DFT results

With HSE06-D3(BJ)//r2SCAN+rVV10, we obtain for the ligand transfer F* + Al(C2H5)3 → C2H5* + AlF(C2H5)2, which hands C2H5 to a top Si atom (originally bonded to 3 O and 1 F) on crystalline SiO2 in the α-cristobalite form, (101) face, with 4.9 F atoms/nm² (surface unit cell of 1.63 nm²) (remark: not checked against measurements) an adsorption energy E_ads prior to reaction, with negative values for exothermic adsorption of -0.69 eV, a ΔE_rxn (separated reactants → separated products) of -0.88 eV, an energy of reaction from the isolated reactants to the adsorbed products, without desorption of -1.41 eV and an E_des of the gaseous product of 0.53 eV.